Computed values

2H-molybdenum(IV) selenide [P63/mmc, no. 194], F dopant on a Se site
functional: DD-RSH-CAM
d_min(F–Mo), q = 0: 2.13 angstrom
Δr(F) from the lattice site, q = 0: 0.48 angstrom